Computed values

## Sn substituting for Ga, with H added, near the a-SiO$_2$/a-InGaZnO$_4$ interface, 0.2 Å into the amorphous InGaZnO4 from interface 1
r2SCAN results
remark: one site in one model; one charge is only metastable; the glass itself may hold the carrier; the same calculation in HSE06 missed its lab check
transition level above valence band of amorphous InGaZnO4 (+2/0): 2.30 eV

## V_O plus 2 N replacing 2 neighboring O, near the a-Al$_2$O$_3$/a-InGaZnO$_4$ heterointerface, 5.1 Å into the amorphous Al2O3 from interface 1
TASK results
remark: one site in one model; a metastable level in HSE06; the defect moves or rebonds away from this site; includes a wider rearrangement of the stack; the same calculation in HSE06 missed its lab check
transition level above valence band of amorphous InGaZnO4 (+1/0): 1.36 eV